First-principles data

DFT-LDA predicts that cubic C4 Cd5 Mg3 (space group P-43m) (remark: doubtful: the cell and its end members may not have kept one structure) has an E_mix (ref. Mg2C and Cd2C, both Fm-3m) of -41.13 meV per atom.